First-principles data

CeNi<sub>4</sub>Si in Cmmm, biaxially strained by +1.5% in the (001) plane by DFT-PBE → maximum first-shell Ce–neighbour separation r<sub>max</sub> 3.255 Å, ε<sub>zz</sub> (z normal to the (001) plane) -1.250 %